DFT results

strontium tellurite (P2₁/c), Ga substituting for Te (Ga(Te)), 1 out of 8 | DFT (PBEsol) | total magnetization of the cell 1 μ_B | max. atomic spin moment ms 0.187 μ_B
CdCsN₃O₆ (R3), S substituting for N (S(N)), doped with 16.7% sulfur | DFT (r2SCAN) | total magnetization of the cell 1 μ_B | max. atomic spin moment ms 0.175 μ_B
monoclinic WO3 (P21/c), Cd substituting for W (site 2 of 2), 1 in 8 | DFT (PBEsol) | total magnetization of the cell 2 μ_B | max. atomic spin moment ms 0.930 μ_B
ZrGe2N4 (Cc), In substituting for Zr, 16.7% In | DFT (r2SCAN) | total magnetization of the cell 1 μ_B | max. atomic spin moment ms 0.550 μ_B
silver indium ditelluride (Pna2₁), Pb substituting for In (Pb(In)), 1 out of 8 | TM | total magnetization of the cell 0.925 μ_B | max. atomic spin moment ms 0.103 μ_B
FeO₃Zn (R3̄), Hg substituting for Zn (Hg(Zn)), 1 out of 8 | DFT (r2SCAN) | total magnetization of the cell 31.97 μ_B
tetragonal InTe (I4/mcm), P substituting for Te, 1 in 16 | DFT (PBEsol) (remark: doubtful) | total magnetization of the cell 0.176 μ_B | max. atomic spin moment ms 0.032 μ_B
SrB2MnO6 (R-3), neutral O vacancy, 40-atom cell | DFT (PBEsol) | total magnetization of the cell 14 μ_B | max. atomic spin moment ms 3.293 μ_B